We ran DFT-r2SCAN on the C–B complex (C_N–B_N) in hexagonal boron nitride (+3 charge state, lattice parameters fixed at experimental values) (remark: such values missed their lab check, which had only other elements) and found that its initial-state shift in B 1s core-electron binding energy (ΔCEBE) from its perfect-crystal value, for a single atom 0.9 Å from the defect center is 4.98 eV, its initial-state shift in B 1s core-electron binding energy (ΔCEBE) from its perfect-crystal value, for a single atom 1.4 Å from the defect center is 4.95 eV, its initial-state shift in B 1s core-electron binding energy (ΔCEBE) from its perfect-crystal value, for a single atom 2.2 Å from the defect center is 1.91 eV, its initial-state shift in B 1s core-electron binding energy (ΔCEBE) from its perfect-crystal value, for a single atom 2.3 Å from the defect center is 3.09 eV, its boron 1s initial-state core-level shift (CLS) in binding energy with respect to the pristine crystal, for the one atom with the lower value among 2 inequivalent types 2.6 Å from the center of the defect is 2.37 eV and its initial-state ΔEB(B 1s) w.r.t. perfect crystal (one atom at r = 2.6 Å from defect center, higher-valued of 2 site types at this r) is 3.12 eV.